DFT results

NiGeO3 [Pnma, No. 62], temperature: 300 by Boltzmann equation in PET-OMat, on a structure that the potential relaxed and DFT didn't -> MLIP-BTE fraction of phonon thermal conductivity arising from intermode tunneling at 300 K 2.02 %, relative weight of the four-phonon channel in the scattering of phonons that carry heat, from MLIP-based Boltzmann transport at 300 K 4.6 %, mean free path above which phonons carry half of the heat at 300 K (Boltzmann transport, machine-learned potential) 49.5 nm, MLIP lattice thermal conductivity in the a direction at 300 K from the phonon BTE 14.11 W/(m·K), lattice thermal conductivity along the b axis at 300 K from the Boltzmann transport equation with a machine-learning potential 25.68 W/(m·K), κ_L,c(300 K) from MLIP + phonon BTE 8.08 W/(m·K)
AlTiBO5 [P-1] by r²SCAN+U, harmonic -> mean phonon wavenumber at the r²SCAN+U level 517 cm^-1, phonon zero-point energy E_ZP from r2SCAN with a Hubbard U correction 96.1 meV/atom, ω_max (r2SCAN+U) 1090 cm^-1
AcSeS(111) [Pnma, No. 62] by r2SCAN -> surface energy per unit area 0.59 J/m²
Ge3Te5 [R-3m, No. 166] by r²SCAN+rVV10 -> formation energy 0.06 eV atom⁻¹
GeSe2O8 [P-3, No. 147] by r²SCAN+D4 -> magnetization M 0.00 μB per atom
Ni-Pd-Cu-Be compound NiPdCu6Be [I4mm, No. 107], spin-orbit: if heavy by phonons alone in r²SCAN, at 300 K -> ρ_ph(300 K) 3.56 micro-ohm cm, conduction-electron mean free path at 300 K calculated with r2SCAN plus any correction for spin-orbit interaction 27.6 nm
ScZr2Rh2PtIn3 [Amm2], (010) surface by LDA -> surface energy per unit area 1.72 J/m²
delafossite RhCuO2, temperature: 600, bands: hse06, carriers: holes, doping: 21 by phonons at Γ and the response to a field (r²SCAN) -> static dielectric constant used in AMSET 11.3, effective polar phonon frequency in energy units 76 meV
Zn13Sb10 (zinc antimonide) [C2, No. 5], temperature: 300 by Boltzmann equation in r²SCAN -> r2SCAN Boltzmann-equation mean phonon linewidth relative to frequency at 300 K 8.65 %
Sn2Hf3Al2Ga2O16 [C2/m, No. 12] by r2SCAN -> modulus of elasticity in shear 84 GPa, elastic modulus 218 GPa
NiTe2 [Pnma] by PBEsol -> magnetization M 0.00 μB per atom
Ca2CrRe2O12 [Pbcn] by r2SCAN -> magnetization M 0.00 μB per atom
cubic BN by GW (G0W0@r²SCAN) -> calculated energy gap 6.60 eV [lab value: band gap 6.1 eV (cubic, single crystal, indirect, absorption onset, reflectance and transmittance)]
Ni-Zn-Al compound NiZnAl4 [P4/mmm, No. 123], spin-paired calculation by r2SCAN -> mass density 4.47 g/cc, crystal binding energy relative to isolated atoms 3.61 eV atom⁻¹, DOS at the Fermi level 0.381 per eV per atom
Cu3Au3Ta2Se8 (copper gold tantalum selenide) [R3m, No. 160] by r2SCAN -> maximum directional lattice thermal conductivity at 300 K from the Boltzmann transport equation with r2SCAN 0.66 W/(m·K)
Ca3As2O6 [P-1, No. 2] by G0W0@r²SCAN (with r²SCAN's spin-orbit coupling added) -> smallest direct bandgap in single-shot GW (G₀W₀) with spin–orbit effects 5.88 eV, calculated energy difference between the lowest direct and fundamental quasiparticle gaps (G₀W₀ including spin–orbit coupling) 0.01 eV